DFT results

rev-vdW-DF2 run on sublimation Ga2(C4H7O3)2(Me)4(s) → Ga2(C4H7O3)2(Me)4(g) (C4H7O3 has SMILES COC(=O)C(C)[O-]), crystal of discrete molecules packed in P21/c, 2 f.u. in the primitive cell (remark: this method missed its lab check on differences between like compounds; this functional's sublimation energies depend on the pseudopotentials) finished: static sublimation energy without vibrational contributions = 140.6 kJ/mol, solid-to-gas enthalpy change at 298 K = 133.9 kJ/mol, static sublimation energy without molecular relaxation = 145.3 kJ/mol, monomer relaxation energy E(optimized) − E(crystal geometry) = -4.8 kJ/mol
harmonic transition-state theory on RPBE//rev-vdW-DF2 run on the reaction Ti(CH3)Cl2* → TiCl2* + CH3* on Al-terminated γ-TiAl(110) (remark: may include the slab's own magnetism; the saddle has no imaginary mode on a rigid slab; the saddle is mainly another motion than the bond's breaking) finished: 200 °C forward rate constant, log10(k/s⁻¹) = 5.2, 300 °C forward rate constant, log10(k/s⁻¹) = 6.6, 400 °C forward rate constant, log10(k/s⁻¹) = 7.5, log10 k_b (s⁻¹ per site, unit coverages) at 300 °C = 5.7
RPBE run on Σ29 (520)[001] symmetric tilt grain boundary in CsCl-type IrAl (remark: not checked against measurements) finished: ideal work of separation = 2.95 J m⁻²
r²SCAN+rVV10 run on tetragonal (P42/nmc) ZrO2 with Al on 12.5% of the cation sites and compensating vacancies on 3.12% of the O sites, with the dopants filling adjacent cation planes in turn, normal to the polar phase's a axis, stress-free, Zr28Al4O62 cell (remark: not checked against measurements) finished: calculated E_gap (counting any defect levels) = 4.28 eV
HSE06 ΔSCF on r²SCAN+rVV10 geometries run on hydroxylated (-111) surface of monoclinic HfO2 with 2.3 terminal and 2.3 bridging OH groups per nm², O atom (bonded to C and Si, and to Hf of the surface) of intact adsorbed (3-aminopropyl)triethoxysilane, at a coverage of 0.76/nm² (remark: its lab check passed, but had no case like this; partly dissociated, with a bond stretched by over 18%; a bond of the surface opens) finished: binding energy E_b of the oxygen 1s level with respect to the vacuum level of the surface without adsorbates (calibrated to one measured line) = 536.32 eV, O 1s chemical shift referenced to the substrate's own O 1s line = 1.12 eV
scalar-relativistic ωB97M-V run on an isolated pair of neutral Te and Tl atoms, lowest electronic state found, head-on collision, by centre-of-mass energy (remark: not checked against measurements) finished: classical turning point at 300 eV = 1.044 Å, classical turning point at 1000 eV = 0.782 Å, classical turning point at 3000 eV = 0.574 Å
harmonic transition-state theory on rev-vdW-DF2 run on dissociation of adsorbed SiF3 into SiF2* and F* on Si-terminated TaSi2(10-12) (remark: this method missed its lab check on barriers; a lower minimum than the products' lies just after the saddle) finished: log10 k_b (s⁻¹ per site, unit coverages) at 300 °C = 13.1
LDA on r²SCAN+rVV10 geometries run on a shorted capacitor of tetragonal (P4mm) BaTiO3 (001) between TiN(001) electrodes, 17 cation planes thick, ending in BaO, rock-salt TiN strained to fit the film, abrupt single-domain model (remark: the same calculation in HSE06 missed its lab check; the electrode is strained by up to 6.1%; carriers spilled into the film in r2SCAN+rVV10, so barriers and fields reflect a pinned band edge, not the interface) finished: n-type Schottky barrier with polarisation pointing away from the interface = -0.50 eV, electron Schottky barrier height with polarization pointing toward the interface = -0.02 eV, Schottky barrier for holes Φ_Bp (P away from the contact) = 2.28 eV, φ_Bp at the interface where P points from the film into the electrode = 1.80 eV
PBEsol ΔSCF on r²SCAN+rVV10 geometries run on pristine NiAl (110) facet, surface Al atom (bonded to 6 Ni and 2 Al, and to Cl of the adsorbate; 0.2 Å above the adsorbate-free surface's top heavy atom; one of 2 alike) beside intact adsorbed GaCl3, at a coverage of 1.08/nm² (remark: its lab check passed, but had no case like this; at best metastable, as a reacted form is lower) finished: Al 2p3/2 chemical shift referenced to the substrate's own Al 2p3/2 line = 0.49 eV
TASK run on carbon interstitial (C_i) in the vicinity of the SiO2–4H-SiC(11-20) interface, 0.8 Å into the amorphous SiO2 from interface 1, bonded to 1 C + 1 O at charge +2, bonded to 1 C + 1 O + 1 Si at charge 0 (remark: one site in one model; a metastable level in HSE06; the same calculation in HSE06 missed its lab check) finished: E_t − E_v (+2/+1), 4H-SiC = 1.81 eV, E_t − E_v (+1/0), 4H-SiC = 0.37 eV
HSE06 run on an N vacancy near the interface of amorphous Al2O3 on amorphous Si3N4, 0.2 Å into the amorphous Si3N4 from interface 2, at a site bonded to 2 Al + 2 Si, Fermi level at the VBM of amorphous Si3N4, against N2 molecules (remark: one site in one model; the defect moves or rebonds away from this site; includes a wider rearrangement of the stack; not converged with the cell's size; not checked against measurements) finished: ΔE_f, charge state +3 = -1.71 eV
r2SCAN run on CuAu-type As2GaIn, H interstitial (H_i), In and Ga in alternate (001) planes (the real alloy is mostly random), charge +1, Cs symmetry, local vibrational mode: the 3rd highest of 3, a bend or wag of H across its bond to As (remark: less sure, as it changed much in a smaller cell) finished: vibrational frequency in the harmonic approximation = 408 cm⁻¹, harmonic wavenumber with deuterium substituted for the hydrogen atom of the defect = 301 cm⁻¹